| compound | space group | functional | average volume per atom [Å3/atom] |
|---|---|---|---|
| NpAl3 | Pm-3m | HSE06 | 19.0 |